Computed values

r²SCAN+rVV10 gives a free-standing (101) slab of tetragonal (P42/nmc) Hf0.5Zr0.5O2 with 5 cation layers (hkl relative to a 3.6 Å × 3.6 Å × 5.2 Å cell, alternating Hf and Zr cation planes, each surface covered with 6 H2O per 45 Å² cell) (remark: not checked against measurements; some molecules are loosely bound and turn easily; sensitive to the arrangement of H) a cation layer 1 effective coordination number (layers numbered from the higher-vacuum-level side) of 6.0, a cation layer 2 effective coordination number (layers numbered from the higher-vacuum-level side) of 6.5, a cation layer 3 effective coordination number (layers numbered from the higher-vacuum-level side) of 6.6, a cation layer 4 effective coordination number (layers numbered from the higher-vacuum-level side) of 6.6 and a cation layer 5 effective coordination number (layers numbered from the higher-vacuum-level side) of 6.0. r²SCAN+rVV10 gives a slab model of the orthorhombic Pca21 ZrO2 (100) surface (free-standing, 5 cation layers) (polar axis [001], no adsorbates) (remark: not checked against measurements; it may have no barrier to the lower form; only metastable) an effective CN in cation plane 1, numbered from the surface inward and averaged over both faces of 4.7, an effective CN in cation plane 2, numbered from the surface inward and averaged over both faces of 5.9 and an effective CN in cation plane 3, numbered from the surface inward and averaged over both faces of 6.2.